{"compound": "CaBi2HfO6", "space_group": "R3", "system": "at 8 GPa", "method": "HSE06", "calculated band-gap energy [eV]": 4.28}
{"compound": "SiSb2Te4", "space_group": "R3m", "system": "R3m order with 30% unlike pairs", "method": "SCAN+rVV10", "remark": "doubtful: the gap is so narrow that the bands may be crossed or inverted", "calculated band-gap energy [eV]": 0.07}
{"compound": "Co2PtCu", "space_group": "P4mm", "method": "PBEsol+DMFT", "calculated band-gap energy [eV]": 0.00}
{"compound": "CrMn2Pd", "space_group": "Fm-3m", "system": "on the lattice of CrMn2Ni", "method": "LDA (VWN)", "remark": "doubtful", "calculated band-gap energy [eV]": 0.00}
{"compound": "Zr7C3N4", "space_group": "R-3m", "system": "-1.5% uniaxial strain along [11-20], other dimensions held", "method": "r²SCAN", "calculated band-gap energy [eV]": 0.00}
{"compound": "Fe4GaAl5", "space_group": "P4/mmm", "system": "no spin", "method": "HSE06", "calculated band-gap energy [eV]": 0.00}
{"compound": "Sr2Pt4Ga3Al", "space_group": "P-4m2", "method": "LDA", "calculated band-gap energy [eV]": 0.00}
{"compound": "PbTeWO6", "space_group": "P3", "method": "GGA-PBEsol", "calculated band-gap energy [eV]": 2.53}